First-principles data

According to r2SCAN, the Vac_{In}^0 defect (next to 4 P) in In5N2P2Sb (I-4m2, no. 119) (calculated in a cell of 30 atoms) has a density of states within about 0.4 eV of the Fermi level of 0.256 states/eV per atom.
According to LDA, Mn4AlGe (Pmc21) has a density of states within about 0.4 eV of the Fermi level of 1.065 states/eV per atom, a spin polarisation near the Fermi level of -7.24 % and a largest spin moment on one atom of 2.462 μB.
At the r2SCAN+D3(BJ)-ATM level, O6Os2Sr (P-31m, no. 162) shows a formation energy of -1.61 eV per atom.
At the PBEsol level, the (10-11) facet of GaGeSb (R-3m, no. 166) (14.5 Å thick film) shows a surface energy of 0.65 J/m².
According to PBEsol, Mo4Ta5 (I4/mmm, no. 139) has a theoretical band gap of 0.00 eV.
According to HSE06, the (100) facet of BeSe4Zn3 (I-42m, no. 121) (5.5 Å thick film) has a surface energy of 1.09 J/m².
At the WC level, AgF2H (R-3m, no. 166) shows a theoretical smallest direct gap of 1.525 eV.
At the r2SCAN level, Ba2BiCa2SSb (I4mm, no. 107) shows an electron effective mass of 0.24 electron masses.